First-principles data

We ran r2SCAN molecular dynamics on one impact of a neutral 15 eV He atom on clean (100) surface of tungsten (incidence along the surface normal, impact parameter 1.45 Å with respect to first-layer W and 1.35 Å with respect to W at 1.5 Å depth, surface temperature 0 K, depth counted downward from the top host atom) (remark: one trajectory, not a mean) and found that its kinetic energy of the impinging particle at a simulation time of 16.2 fs is 8.57 eV, its kinetic energy of the impinging particle at a simulation time of 19.6 fs is 7.12 eV, its kinetic energy of the impinging particle at a simulation time of 27.5 fs is 1.58 eV, its kinetic energy of the impinging particle at a simulation time of 45.3 fs is 4.81 eV, its kinetic energy of the impinging particle at a simulation time of 85.5 fs is 1.50 eV and its kinetic energy of the impinging particle at a simulation time of 164.5 fs is 0.11 eV. When one impact of a neutral 35 eV Ar atom on F-terminated Si(100)-(2×1) (one F per dimer atom) (incident along the normal, aimed at a point 0.1 Å from the highest Si atom, on a line that passes 0.59 Å from F 1.5 Å above the top and 0.10 Å from Si at the top, slab at 0 K, depths below the host's highest atom, negative above it) is calculated with r2SCAN molecular dynamics (remark: one trajectory, not a mean), the kinetic energy of the impinging particle at a simulation time of 33.1 fs is 8.09 eV, the kinetic energy of the impinging particle at a simulation time of 45.2 fs is 3.39 eV, the kinetic energy of the impinging particle at a simulation time of 70.8 fs is 0.62 eV, the kinetic energy of the impinging particle at a simulation time of 111.2 fs is 0.39 eV, the kinetic energy of the impinging particle at a simulation time of 186.1 fs is 0.83 eV and the kinetic energy of the impinging particle at a simulation time of 216.1 fs is 0.86 eV. We ran r2SCAN molecular dynamics on one impact of a neutral 14 eV Ar atom on graphite(0001) (incident at 45° from the normal, on a line that passes 1.42 Å from C at the top and 0.43 Å from C at the top, slab at 0 K, depths below the host's highest atom, negative above it) (remark: one trajectory, not a mean) and found that its kinetic energy of the impinging particle at a simulation time of 47.4 fs is 5.78 eV, its kinetic energy of the impinging particle at a simulation time of 59.7 fs is 5.92 eV, its kinetic energy of the impinging particle at a simulation time of 71.8 fs is 5.98 eV, its kinetic energy of the impinging particle at a simulation time of 83.9 fs is 6.05 eV, its kinetic energy of the impinging particle at a simulation time of 107.9 fs is 6.07 eV and its kinetic energy of the impinging particle at a simulation time of 119.9 fs is 6.07 eV.